Computed values

crystal  case  method  remark  thermochemical threshold energy at 0 K [eV]
gas-phase ion-pair dissociation e⁻ + SbF2Br → SbF2⁺ + Br⁻ + e⁻  -  r2SCAN-D4//ωB97X-D3(BJ)  not checked against measurements  8.49
electron-impact cracking of CF3Br gas to CF3⁺ + Br + 2e⁻  -  B2GP-PLYP-D3(BJ)//ωB97X-D3(BJ)  this method's mean absolute error is over its lab check's limit  11.92
F atom elimination from BF2I upon gas-phase electron capture to leave the BFI⁻ anion  -  CCSD(T)//ωB97X-D3(BJ)  not checked against measurements  5.03
the gas-phase ion-pair formation e⁻ + PHMe → PMe⁺ + H⁻ + e⁻  -  PBE0-D3(BJ)//ωB97X-D3(BJ)  not checked against measurements  11.42
the gas-phase dissociative ionization e⁻ + HfF4(NCMe) → HfF3(NCMe)⁺ + F + 2 e⁻  NCMe: acetonitrile  ωB97M-V//ωB97X-D3(BJ)  not checked against measurements  12.37
gas-phase electron-impact dissociative ionization GaH(NH3) + e⁻ → NH3⁺ + GaH + 2e⁻  -  ωB97M-V//ωB97X-D3(BJ)  not checked against measurements  10.49
the gas-phase dissociative electron attachment e⁻ + Si2Br6 → SiBr3SiBr2 + Br⁻  parent molecule: hexabromodisilane  ωB97M-V//ωB97X-D3(BJ)  not checked against measurements  0.52
gas-phase dissociative ionization e⁻ + ZnH(SMe) → Zn(SMe) + H⁺ + 2 e⁻  -  ωB97M-V//ωB97X-D3(BJ)  not checked against measurements  16.80